- PtIn6Ge2O9 (Fm-3m): Kwant, on bands from HSE06 with spin-orbit coupling (remark: or more, for an indirect gap, without phonons) zero-bias specific tunnel resistance 5 log₁₀ of Ω cm²
- Rb3CuTe2 (R-3c): Kwant, on bands from HSE06 with spin-orbit coupling zero-bias specific tunnel resistance 4.91 log₁₀ of Ω cm², reverse tunneling current at VR = 0.3 V -2.5 log₁₀ of A/cm²